Calculated properties

DFT-r2SCAN predicts that rhombohedral YScZr2N4 (R-3m, no. 166) (spin-orbit: if heavy) has a logarithmic mean energy of the phonons that couple of 38.9 meV, a London penetration depth without defects in r2SCAN, with any correction for spin-orbit coupling of 38 nm, a coherence length without defects in r2SCAN, with any correction for spin-orbit coupling of 419 nm, a spread of the superconducting gap over the Fermi surface in r2SCAN, with any correction for spin-orbit coupling of 40 % and a product of λ and the phonons' mean square energy in r2SCAN, with any correction for spin-orbit coupling of 965 meV². DFT-r2SCAN gives cubic SiB4As3 (P-43m, no. 215) (spin-orbit: if heavy) a logarithmic mean energy of the phonons that couple of 47.5 meV, a London penetration depth without defects in r2SCAN, with any correction for spin-orbit coupling of 47 nm, a coherence length without defects in r2SCAN, with any correction for spin-orbit coupling of 825 nm and a product of λ and the phonons' mean square energy in r2SCAN, with any correction for spin-orbit coupling of 1565 meV². DFT-PBEsol gives LaRhSi (P213) a logarithmic mean energy of the phonons that couple of 10.7 meV and a product of λ and the phonons' mean square energy of 100 meV². DFT-PBEsol gives Th2CN (R-3m) a logarithmic mean energy of the phonons that couple of 26.4 meV, a London penetration depth without defects of 51 nm, a coherence length without defects of 302 nm, a spread of the superconducting gap over the Fermi surface of 39 % and a product of λ and the phonons' mean square energy of 505 meV². DFT-r2SCAN predicts that rhombohedral Ti3NbC2N2 (R-3m, no. 166) (spin-orbit: if heavy) has a logarithmic mean energy of the phonons that couple of 34.5 meV, a London penetration depth without defects in r2SCAN, with any correction for spin-orbit coupling of 40 nm, a coherence length without defects in r2SCAN, with any correction for spin-orbit coupling of 61 nm, a spread of the superconducting gap over the Fermi surface in r2SCAN, with any correction for spin-orbit coupling of 37 % and a product of λ and the phonons' mean square energy in r2SCAN, with any correction for spin-orbit coupling of 1285 meV². DFT-PBEsol predicts that rhombohedral Fr2Rb2Se (R-3m, no. 166) has a logarithmic mean energy of the phonons that couple of 2.7 meV and a product of λ and the phonons' mean square energy of 5 meV². DFT-r2SCAN predicts that cubic Ti2TcRu (Fm-3m, no. 225) (spin-orbit: if heavy) has a logarithmic mean energy of the phonons that couple of 24.3 meV and a product of λ and the phonons' mean square energy in r2SCAN, with any correction for spin-orbit coupling of 215 meV². DFT-PBEsol predicts that trigonal TiNb2 (P-3m1, no. 164) has a logarithmic mean energy of the phonons that couple of 15.2 meV, a London penetration depth without defects of 58 nm, a coherence length without defects of 12 nm, a spread of the superconducting gap over the Fermi surface of 17 % and a product of λ and the phonons' mean square energy of 387 meV². DFT-r2SCAN gives LiCu5AgBe3 (P4mm) (spin-orbit: if heavy) a logarithmic mean energy of the phonons that couple of 21.4 meV and a product of λ and the phonons' mean square energy in r2SCAN, with any correction for spin-orbit coupling of 330 meV². DFT-PBEsol gives Ti2InO (P63/mmc) a logarithmic mean energy of the phonons that couple of 22.0 meV, a London penetration depth without defects of 74 nm, a coherence length without defects of 12 nm, a spread of the superconducting gap over the Fermi surface of 43 % and a product of λ and the phonons' mean square energy of 895 meV². DFT-PBEsol gives ZrNb7 (Im-3m) a logarithmic mean energy of the phonons that couple of 12.2 meV, a London penetration depth without defects of 38 nm, a coherence length without defects of 14 nm, a spread of the superconducting gap over the Fermi surface of 17 % and a product of λ and the phonons' mean square energy of 350 meV². DFT-r2SCAN predicts that hexagonal LiScTiB6 (P6mm, no. 183) has a logarithmic mean energy of the phonons that couple of 50.5 meV, a London penetration depth without defects in r2SCAN of 57 nm, a coherence length without defects in r2SCAN of 110 nm, a spread of the superconducting gap over the Fermi surface in r2SCAN of 269 % and a product of λ and the phonons' mean square energy in r2SCAN of 1874 meV².